First-principles data

Compound	Symmetry	Case	Theory	Remark	Result
cubic aluminum (Al)	Fm3̄m	Be_Al at the (111) CTB, vs. its position in the bulk host	RPBE on rescaled r2SCAN geometries (VASP)	not checked against measurements	site energy (0.0 Å from the fault's middle, in hexagonal stacking) 0.040 eV; site energy (2.3 Å from the fault's middle, in cubic stacking) 0.015 eV; site energy (4.6 Å from the fault's middle, in cubic stacking) -0.011 eV
Si	Fd-3m	In on Si's site at the coherent twin boundary on (111), charge 0, with its carrier, as in a heavily doped crystal, relative to its site in the bulk	PBEsol on rescaled r2SCAN geometries (VASP)	not checked against measurements	site energy (1.2 Å from the fault's middle, in hexagonal stacking) -0.099 eV; site energy (2.0 Å from the fault's middle, in cubic stacking) -0.068 eV
Ag	Fm-3m	interstitial F at the intrinsic stacking fault on (111), relative to its lowest site in the bulk	RPBE on rescaled r2SCAN geometries (VASP)	not checked against measurements	site energy (0.0 Å from the fault's middle, beside 6 Ag) -0.112 eV
hexagonal silicon carbide (SiC)	P6₃mc	one Si atom replacing one C atom at the (5,3)-type triple Shockley SF on (0001), 4H phase, Zhdanov symbol read toward the Si-terminated face, defect charge 0, with respect to its quasi-cubic bulk site	PBEsol on rescaled r2SCAN geometries (VASP)	not checked against measurements	site energy (0.9 Å from the fault's middle towards the cation face, in cubic stacking) 0.006 eV; site energy (1.6 Å from the fault's middle towards the anion face, in cubic stacking) 0.040 eV